{"compound": "ZrRh6Si4", "space_group": "P-6m2", "method": "DFT (r2SCAN)", "bare plasma frequency ωpl [eV]": 3.35, "square root of the mean-square Fermi velocity [×10⁵ m/s]": 4.34, "ρ0λ product [×10⁻¹⁶ Ω m²]": 19.9, "lowest plasma frequency ωp [eV]": 3.09, "largest principal plasma frequency [eV]": 3.83, "best-axis ρλ [×10⁻¹⁶ Ω m²]": 16.7}
{"compound": "Ce5C2Cl9", "space_group": "P-1", "method": "hybrid DFT (HSE06)", "calculated band-gap energy [eV]": 2.43}